Computed values

SiC (space group Imm2)
functional: DFT (r2SCAN)
N(E) within ~0.4 eV of E$_{F}$: 0.196 states/eV per atom

Ti$_{5}$CrSi$_{2}$ (space group P$\bar{4}$m2)
functional: MS1
N(E) within ~0.4 eV of E$_{F}$: 1.311 states/eV per atom

Ca$_{2}$Rh$_{3}$As (space group R$\bar{3}$m), neutral interstitial B, supercell size: 24 atoms
functional: DFT (PBEsol)
N(E) within ~0.4 eV of E$_{F}$: 0.500 states/eV per atom

PtSnNb2S8 (space group Pm)
functional: DFT (LDA)
calculated energy band gap: 0.00 eV

TiNb3Co4Cu2 (space group Amm2)
functional: PET-OMat-S (machine-learned potential)
cell volume per atom: 14.0 Å^3/atom

(100)-oriented HfCu$_{4}$Zn$_{4}$ surface (space group I4/mmm), 8.4 Å thick
functional: DFT (r2SCAN)
mean nearest-neighbour distance: 2.532 Å
film thickness (nucleus to nucleus): 6.992 Å
smallest interatomic separation: 2.491 Å

ordered Mg$_{0.2}$Cd$_{0.4}$Hg$_{0.4}$Te (space group F222), Se-for-Te substitution (next to 4 Hg), on 1 of 15 sublattice sites
functional: DFT (r2SCAN)
substitution energy: -0.05 eV

Pt$_{5}$PdTe$_{6}$S$_{6}$ (space group Cm)
functional: r2SCAN+D3(BJ)
calculated energy band gap: 0.00 eV